Computed values

Calculations on AgAlSiSe4 [I-4] with SCAN yield a CBM effective mass of 0.23 mₑ.